Compound & Symmetry & Case & Theory & Remark & Specific surface energy [J m⁻²] \\
\hline
Ti3FeN & Cmcm & (110) surface, 8.6 Å film & DFT-LDA & doubtful: it includes the strain energy of another functional's geometry & 2.6 \\
monoclinic Ca₂Pd₂Bi & #15 & (1 0 0)-oriented surface, 19.4 Å thick & vdW-DF3-opt1 & doubtful: it includes the strain energy of another functional's geometry & 0.9 \\
CaCuO2 & Cmcm & (001) surface, 3.8 Å film & PET-MAD-S 1.6 (machine-learned potential) & - & 1.2 \\
orthorhombic CoPt₂Ni & #25 & (1 1 0)-oriented surface, 4.3 Å thick & GGA-PBEsol & - & 2.0 \\
trigonal Sc₃Sb₂S & #164 & (112̄0)-oriented surface, 7.8 Å thick & HISS & doubtful: it includes the strain energy of another functional's geometry & 1.0 \\
tetragonal BaPdZnSb₂ & #129 & (1 1 0)-oriented surface, 7.1 Å thick & HSE & doubtful: it includes the strain energy of another functional's geometry & 0.6 \\
YCu4 & I4/mmm & (001) surface, 6.7 Å film & r²SCAN & - & 1.3 \\
rhombohedral Pd₅Ni & #155 & (101̄0)-oriented surface, 5.4 Å thick & GAM & doubtful: it includes the strain energy of another functional's geometry & 1.4 \\
ScV2B6 & P6/mmm & (10-10) surface, 9.1 Å film & r²SCAN & - & 4.1 \\
orthorhombic WTiO₄ & #18 & (0 1 0)-oriented surface, 9.9 Å thick & r²SCAN & - & 0.8 \\
hexagonal ZrRhGa & #189 & (101̄0)-oriented surface, 6.2 Å thick & HSE & doubtful: it includes the strain energy of another functional's geometry & 2.2 \\
tetragonal Ti₂TaZn & #123 & (1 1 0)-oriented surface, 4.5 Å thick & GGA-PBEsol & - & 2.1 \\
tetragonal YbAg₂Si₂ & #139 & (1 0 0)-oriented surface, 4.1 Å thick & r²SCAN & - & 1.3 \\
Ga5As2Sb3 & I-4m2 & (100) surface, 4.2 Å film & PET-MAD-S 1.6 (machine-learned potential) & - & 0.5 \\
tetragonal MgLa₂N₂ & #139 & (1 1 0)-oriented surface, 10.6 Å thick & HSE & doubtful: it includes the strain energy of another functional's geometry & 0.7 \\
Ti2WRh & P4/mmm & (110) surface, 6.6 Å film & r²SCAN+rVV10 & - & 3.0 \\